1. Mo2RhPt (Pmm2), -0.8% (100) biaxial strain: GGA-PBEsol (remark: doubtful) mean Fermi velocity 4.226 10⁵ m/s
2. Zn2SSe (Pmn21): revPBE (remark: without LO-TO splitting) highest zone-center phonon 290 cm-1
3. K2HfF6 (C2/c), +2% (001) biaxial strain: LDA electron effective mass 2.89 m_e
4. Ga2PAs (Cm), -1% (100) biaxial strain: GW (G0W0@PBE) calculated band gap 1.84 eV [measured: unstrained GaP0.5As0.5 (alloy, F-43m): band gap 2.05 eV]